crystal, space group, case, method, remark, result, lab value
Ni2Pt2CoSi4, -, "slab cut parallel to the (11-20) plane, thickness of about 8 Å, with substitution of the outermost Co by Ru", GGA-PBEsol, -, work function φ 4.98 eV, -
Pb2CsCl5, Immm, "neutral Cl-site vacancy (4-fold site), supercell of 32 atoms", r²SCAN, -, average nearest-neighbor outward relaxation at the defect site -0.465 Å; maximum host-atom displacement Δr_max 0.465 Å, -
Au5Sn, R32, "Pb substituting for Sn, 1 in 4", rev-vdW-DF2, -, electronic DOS in a window of about ±0.4 eV centered on the Fermi energy 0.276 states/eV per atom, -
Ga6LaCa2(10-10) slab, P6/mmm, thickness t = 12.7 Å, PET-MAD-S 1.6 (machine-learned potential), -, E_surf 1.24 J/m2, -
CoHf6P2, P31m, "Ti incorporated on the Hf sublattice (11-fold site), 1 of 36 replaced", GGA-PBEsol, -, electronic DOS in a window of about ±0.4 eV centered on the Fermi energy 0.713 states/eV per atom, -
In2Si2O7 (indium pyrosilicate), C2/m, "Ga incorporated on the In sublattice, 1 of 8 replaced", PET-OMat-S+D3(BJ) (machine-learned potential), -, substitutional energy -0.11 eV, -
PoSe, P4/mmm, -, r2SCAN+SOC, -, computed band gap E_g 0.00 eV, -
Al4NiRh2Ru, P4mm, -, HSE, -, computed band gap E_g 0.00 eV, -
scheelite-type strontium molybdate(VI), I4_1/a, "Ti incorporated on the Mo sublattice, 1 of 4 replaced", r²SCAN, doubtful, largest on-site spin moment 0.697 μ_B, -
YHOS(010) slab, P2_1/m, thickness t = 5.8 Å, HISS, -, ionisation energy 5.74 eV, -
monoclinic wolframite-type cupric tungstate(010) slab, -, thickness t = 5.5 Å, GGA-PBEsol, not the ground state, E_surf 0.32 J/m2, -
ordered InAs0.25Sb0.75, Pm, "neutral Sb-site vacancy (site 1 of 3), 32-atom supercell, referenced to the pure elements", PET-MAD-S 1.6 (machine-learned potential), -, defect formation enthalpy ΔH_f 2.36 eV, -
SiO2 (silicon(IV) oxide), Ama2, -, optB88-vdW, -, computed largest spacing between adjacent energy levels near the Fermi level 6.048 eV; computed energy gap between occupied and unoccupied states 6.048 eV, SiO2 (phase not stated): band gap 9.0 eV (indirect)
SnGeBi4Te8, P2/m, -, HSE, -, computed minimum direct energy gap 0.943 eV; directionally averaged hole effective mass (harmonic mean) 0.322 m_0, -
Al4IrCo3, Pmmm, -, HSE, -, θ_D^el 607.3 K, -
AlGa6P3As4, Cm, "Pb incorporated on the Ga sublattice (site 3 of 6), 1 of 18 replaced", SevenNet-l3i5+D3(BJ) (machine-learned potential), -, substitutional energy 1.51 eV, -
CoS2O6F2, P-3, "sheet, 2 layers", HISS, -, computed band gap E_g 6.48 eV, -
Pb3SnPt12, Im-3m, -, GGA-PBEsol, -, ΔH_f -0.16 eV atom⁻¹, -
Ga3ZnY4, Imm2, -, MACE-MPA-0 (machine-learned potential), -, ΔH_f -0.58 eV atom⁻¹, -
Rh2NiS4, Fd-3m, -, MS2, doubtful: it includes the strain energy of another functional's geometry, ΔH_f -0.45 eV atom⁻¹, -
Ga2Sc5Si, Fmmm, "neutral Ga self-interstitial, 32-atom supercell, referenced to the pure elements", r2SCAN+SOC, doubtful: it includes the strain energy of another functional's geometry, defect formation enthalpy ΔH_f 0.86 eV, -
PtAg, -, "(10-11) film, about 9 Å thick ({20-21} on the underlying hexagonal axes), with Zn for the outermost Ag", r²SCAN, -, work function φ 4.86 eV, -
CuZrF6 (copper(II) hexafluorozirconate), C2/m, -, SCAN+rVV10, -, net spin moment 0.12 μB/atom, -
Sr4HfO6, R-3c, "neutral Sr vacancy (6-fold site), 44-atom cell", HISS, -, computed largest spacing between adjacent energy levels near the Fermi level 5.263 eV; total spin magnetic moment of the cell 2 μ_B; largest on-site spin moment 0.335 μ_B, -
ZrScP2(11-20) slab, R-3m, thickness t = 3.7 Å, HSE, -, work function φ 3.60 eV, -
Ba2Pt4Ga3Sn, P-4m2, "neutral Pt vacancy (site 1 of 3), 30-atom cell, from the pure elements", r²SCAN, -, defect formation enthalpy ΔH_f 1.27 eV, -
ZnPdIr2Sc4, R-3m, -, HSE12s, -, electronic DOS in a window of about ±0.4 eV centered on the Fermi energy 0.417 states/eV per atom, -
AlCuW(0001) slab, P3_112, thickness t = 10.6 Å, HSE, doubtful: it includes the strain energy of another functional's geometry, E_surf 1.77 J/m2, -
IrNaK2Cl6, I4/m, "F incorporated on the Cl sublattice (2-fold site), 1 of 18 replaced", HSE, doubtful: it includes the strain energy of another functional's geometry, substitutional energy -1.36 eV, -
AgBa2, P31m, "neutral Ag-site vacancy (site 1 of 2), supercell of 27 atoms", DFT-LDA, -, electronic DOS in a window of about ±0.4 eV centered on the Fermi energy 1.104 states/eV per atom, -
Hf6N5, C2/m, "(110) surface, 13.7 Å film", r²SCAN, -, work function φ 3.62 eV, -
ZrGd2O5, Cmcm, -, GGA-PBEsol, -, transverse wave speed c_T in a polycrystalline solid 2.596 km s⁻¹; θ_D^el 346.5 K, -